First-principles data

formula  case  functional  remark  adsorption energy with surface reaction, referenced to the gas-phase molecule (exothermic negative) [eV]
Si₂Cl₆/Cu(111), clean surface  coverage 1.14 per nm², reacted: split into Si2Cl5 (on Cu) and Cl (on Cu), 1 Si-Cl bond opened  rev-vdW-DF2  the same calculation in r2SCAN+rVV10 missed its lab check; other products may be lower  -1.52
tricarbonyl(2,3-dimethylbutadiene)ruthenium adsorbed on bare Mo(110)  coverage 0.89 per nm², reacted: split into RuC8H10O2 (on Mo) and CO (on Mo), 1 Ru-C bond opened  vdW-DF2  the same calculation in r2SCAN+rVV10 missed its lab check; other products may be lower  -3.01
AlMe2Cl adsorbed on GaN(0001), with three F for every four top Ga atoms  coverage 0.95 per nm², reacted: split into AlC2H6 (on F and Ga) and Cl (on Ga), 1 Al-Cl bond opened  rev-vdW-DF2//r²SCAN+rVV10  not checked against measurements; the slab has an unscreened polarization field; counts from the monomer, though the vapour can be largely dimers; other products may be lower  -3.48
AlMe3 adsorbed on α-cristobalite SiO2(101) with 4.9 OCH3 per nm²  coverage 0.61 per nm², reacted: split into AlC2H6 (on O) and C2H6 (with CH3 from the surface, unbound), 1 Al-C bond opened  HSE06-D3//r²SCAN+rVV10  not checked against measurements; counts from the monomer, though the vapour can be largely dimers; other products may be lower  -3.18